First-principles data

Formula & Symmetry & System & Functional & Result \\
\hline
ordered Mg$_{0.5}$Zn$_{0.5}$O & P3m1, no. 156 & - & rigid-ion Morse (force field) & energy relative to the P-3m1 ordering -0.158 meV/atom \\
manganotapiolite (manganese tantalate) & - & - & GGA-PBEsol & net magnetic moment μ 0.56 μB/atom \\
CaGa$_{2}$SnO$_{6}$ & R-3, no. 148 & under 3 GPa pressure & r²SCAN & mean atomic volume 12.7 Å³ per atom \\
ZrReB4 & P-6m2 & on the lattice of NbReB4 & DFT-LDA & density of states N(E) averaged over approximately E$_{F}$ ± 0.4 eV 0.269 states/eV per atom \\